gamma-MoC: theory against experiment

Density
- calculated, r²SCANh: 8.76 g/cm³
- calculated, r²SCAN+rVV10: 8.71 g/cm³
- calculated, DFT (PBEsol): 8.826 g/cm³
- calculated, r2SCAN meta-GGA: 8.67 g/cm³
- calculated, DFT-LDA: 8.96 g/cm³
- calculated, DFT (PBE): 8.62 g/cm³
- lab: 8.774 g/cm³ (WC type, 298 K, theoretical, from lattice constants)
- lab: 8.65 g/cm³ (γ, hexagonal)
- lab: 8.7 g/cm³ (γ, hexagonal)